Calculated properties

ErPt2Au in P4/mmm, no. 123 by r²SCAN => first-step O2 uptake by mass 0.4 %